r²SCAN+rVV10 run on Au₃Bi₂Sb (Cmcm) finished: Au 5d partial density of states at the Fermi level per eV per Au atom = 0.11, Bi 6s partial density of states at the Fermi level per eV per Bi atom = 0.027, Bi 6p partial density of states at the Fermi level per eV per Bi atom = 0.59, Sb 5s partial density of states at the Fermi level per eV per Sb atom = 0.048, Sb 5p partial density of states at the Fermi level per eV per Sb atom = 0.62
r²SCAN+rVV10 run on Cs₃LuAs₂S₈ (P1̄) finished: Bader volume averaged over Cs sites = 38.5 Å^3, Bader volume averaged over Lu sites = 14.4 Å^3, Bader volume averaged over As sites = 13.9 Å^3, Bader volume averaged over S sites = 32.8 Å^3
DFT (r2SCAN) run on Sc₄Rh₂AuIn (R3̄m) finished: λ at the reflectance dip = 570 nm, reflectance at the dip = 31 %
DFT (r2SCAN) run on FeNiPd₁₄ (Amm2) finished: volume per atom = 15 Å³/atom
DFT (r2SCAN) run on ZrNbSi (I4/mmm) finished: volume per atom = 18 Å³/atom
r²SCAN+rVV10 run on Mg₄Te₃Se (R3m) finished: Bader volume averaged over Mg sites = 7.4 Å^3, Bader volume averaged over Te sites = 57.4 Å^3, Bader volume averaged over Se sites = 49.6 Å^3
DFT (r2SCAN) run on Ta₅Nb (Cmmm) finished: reflectivity at 450 nm = 44 %, reflectivity at 550 nm = 37 %, reflectivity at 633 nm = 52 %, reflectivity at 650 nm = 58 %
DFT (r2SCAN) run on Mg₃Ru₂ZnSn₃ (P6̄2m) finished: average net Bader charge per Mg atom = 1.56 e, average net Bader charge per Ru atom = -1.23 e, average net Bader charge per Zn atom = -1.45 e, average net Bader charge per Sn atom = -0.26 e
DFT (r2SCAN) run on Ag₂PbGeS₄ (Ama2) finished: ρ_calc = 5.68 g/cm³
r²SCAN+rVV10 run on CsSn₂Br₅ (I4/mcm) finished: shear modulus G = 9.3 GPa, Young modulus = 23.0 GPa, Poisson's coefficient ν = 0.24, ρ_calc = 4.73 g/cm³, K = 14.1 GPa, A^U = 0.56
DFT (r2SCAN) run on DyAuGe (P6₃mc) finished: elastic tensor component C11 = 189 GPa, elastic tensor component C12 = 98.5 GPa, elastic tensor component C13 = 66.7 GPa, elastic tensor component C33 = 127 GPa, elastic tensor component C44 = 61.4 GPa
r²SCAN+rVV10 run on BaSrPtZn (R3m) finished: DOS at EF = 0.51 per eV per atom
r²SCAN+rVV10 run on MgPuBr₄ (P2/m) finished: in-plane conduction-band effective mass = 0.44 m_0, electron density-of-states effective mass = 0.42 m_0, Nc at 300 K = 6.8e+18 per cm³, energy difference from the first conduction band to the next with the same spin = 0.40 eV, energy separation to the opposite-spin conduction band minimum = 0.71 eV, hole effective mass mh* = 10 m_0
DFT (r2SCAN) run on La2Au2Al (C2/m) finished: La 5d partial density of states at the Fermi level per eV per La atom = 1.12, La 4f partial density of states at the Fermi level per eV per La atom = 0.13, Au 5d partial density of states at the Fermi level per eV per Au atom = 0.088, Al 3p partial density of states at the Fermi level per eV per Al atom = 0.78
DFT (r2SCAN) run on La₂Pt₉Al₁₆ (Immm) finished: Fermi-level density of states g(EF) in the presence of SOC = 0.25 per eV per atom, cohesive energy with SOC = 5.20 eV atom⁻¹
DFT (r2SCAN) run on La₄ScIn₃ (I4/mmm) finished: ρ × λ (worst axis) = 77.2 ×10⁻¹⁶ Ω m²
DFT (r2SCAN) run on Fe₅Cu (Cmmm) finished: interband part of Im ε(ω) at a photon energy of 3 eV = 14, interband part of Im ε(ω) at a photon energy of 5 eV = 6.0
r²SCAN+rVV10 run on C₆H₄HgN₄S₂ (C2/c) finished: in-plane conduction-band effective mass = 4.3 m_0, electron density-of-states effective mass = 5.7 m_0, Nc at 300 K = 3.4e+20 per cm³, energy difference between the first and second conduction bands = 0.08 eV, hole effective mass mh* = 2.1 m_0, in-plane hole effective mass = 1.7 m_0
DFT (r2SCAN) run on V₅MoGe₂ (P4̄m2) finished: V 3d partial density of states at the Fermi level per eV per V atom = 1.49, Mo 4d partial density of states at the Fermi level per eV per Mo atom = 0.61, Ge 4s partial density of states at the Fermi level per eV per Ge atom = 0.015, Ge 4p partial density of states at the Fermi level per eV per Ge atom = 0.16
DFT (r2SCAN) run on Y₂Ni₄ZnSi₃ (P4̄m2) finished: average net Bader charge per Y atom = 1.76 e, average net Bader charge per Ni atom = -0.75 e, average net Bader charge per Zn atom = 0.01 e, average net Bader charge per Si atom = -0.18 e
DFT (r2SCAN) run on SrRh₄B₄ (P4₂/n) finished: ε′(633 nm) = 7.4, absorptive part ε2 of the complex permittivity for 633 nm light = 19
DFT (r2SCAN) run on Na₄Lu(CO₃)₃F (Cc) finished: volume per atom = 12 Å³/atom
DFT (r2SCAN) run on TmFe₂Si₂ (I4/mmm) finished: dNN(Si–Si) = 2.35 Å, shortest Fe–Si distance = 2.38 Å, shortest Tm–Si distance = 2.94 Å
r²SCAN+rVV10 run on Cu₂Se (C2/m) finished: elastic tensor component C46 = -5.7 GPa